Relaxed structures from a DFT study of the reaction SiCl4* → SiCl3* + Cl* on Si-terminated Mo3Si(110) precovered with 4.4 Cl per nm²

They can include metastable forms and reference structures, such as a clean host or a free molecule. Learned potentials proposed many of the starting structures, and made any amorphous part.

A slab (Cl6Mo48Si24), relaxed in rev-vdW-DF2 with the first 32 atoms held:
78
Lattice="11.9807 0 0 -3.9936 11.2955 0 0 0 25" pbc="T T F"
Si 5.99 0 6
Si 9.984 1.412 6
Si 1.997 2.824 6
Si 5.99 4.236 6
Si -1.997 5.648 6
Si 1.997 7.06 6
Si 5.99 8.472 6
Si -1.997 9.884 6
Mo 0.499 0.706 6.865
Mo 3.494 0.706 6.865
Mo -0.499 3.53 6.865
Mo 8.486 3.53 6.865
Mo 4.493 6.354 6.865
Mo 7.488 6.354 6.865
Mo 0.499 9.178 6.865
Mo 3.494 9.178 6.865
Mo 7.987 0.706 7.729
Mo 5.99 2.118 7.729
Mo 3.994 3.53 7.729
Mo 1.997 4.942 7.729
Mo 0 6.354 7.729
Mo -1.997 7.766 7.729
Mo 7.987 9.178 7.729
Mo 5.99 10.589 7.729
Mo 1.498 2.118 8.594
Mo 10.483 2.118 8.594
Mo 6.489 4.942 8.594
Mo 9.485 4.942 8.594
Mo 2.496 7.766 8.594
Mo 5.491 7.766 8.594
Mo -1.498 10.589 8.594
Mo 1.498 10.589 8.594
Si 11.975 0.008 9.448
Si 3.997 1.408 9.444
Si 7.992 2.818 9.45
Si 0.002 4.22 9.441
Si 4.001 5.645 9.434
Si 7.993 7.067 9.428
Si -0.004 8.482 9.429
Si 3.992 9.888 9.445
Mo 9.447 0.623 10.343
Mo 6.533 0.791 10.338
Mo 5.444 3.437 10.345
Mo 2.56 3.605 10.33
Mo 1.456 6.251 10.308
Mo -1.444 6.436 10.312
Mo -2.576 9.113 10.323
Mo 6.532 9.269 10.321
Mo 1.989 0.697 11.103
Mo 10.007 3.558 11.141
Mo 7.997 4.945 11.113
Mo 6.004 6.362 11.103
Mo 3.989 7.757 11.143
Mo 1.982 9.158 11.113
Mo 0.011 2.13 11.183
Mo -0.009 10.584 11.165
Mo -0.439 7.848 12.042
Mo 4.402 1.922 12.123
Mo 7.577 2.297 12.113
Mo 0.466 4.897 12.139
Mo 3.57 5.102 12.081
Mo 8.373 7.626 12.068
Mo 4.409 10.408 12.089
Mo 7.566 10.744 12.156
Si 6.002 0.043 12.712
Si 9.98 1.362 12.721
Si 2.001 2.885 12.708
Si 6.027 4.209 12.695
Si -1.927 5.681 12.725
Si 1.938 7.009 12.69
Si 6.047 8.531 12.689
Si -2.006 9.814 12.709
Cl 3.2 2.074 14.426
Cl 8.805 2.173 14.441
Cl 4.851 5 14.405
Cl 3.169 10.511 14.429
Cl 8.865 6.442 14.456
Cl -3.202 10.533 14.478
